r²SCAN predicts that Zr₉V₄S (space group Cmcm, orthorhombic) has a volume of 19.9 Å³/atom.

r2SCAN+rVV10 gives Rb3AsSe4 (space group Pnma) a volume of 33.8 Å³/atom.